DFT-PBEsol run on copper iron aluminum oxide Cu2FeAlO4 (P-3m1), (10-10) surface plane, 7.3 Å thin film (remark: doubtful: the run may have ended in a false, metastable or unconverged electronic or spin state) finished: WF = 4.52 eV
rev-vdW-DF2 run on Hf3Zr2S8Te2, Nb dopant on a Zr site (next to 6 S) in a sheet, sublattice concentration 1/4 (remark: doubtful) finished: WF = 5.32 eV
hybrid DFT (HSE06) run on TiNb2Cu intermetallic (P4mm), neutral Ti on the Nb site (next to 4 Cu, 8 Nb and 2 Ti), pure-element reservoirs, 32-atom supercell (remark: doubtful: it includes the strain energy of another functional's geometry) finished: defect formation energy = -0.12 eV
r2SCAN+rVV10 run on δ′-NbN (P63/mmc), Ti substituting for Nb, 1 in 18 finished: energy of substitution = -1.03 eV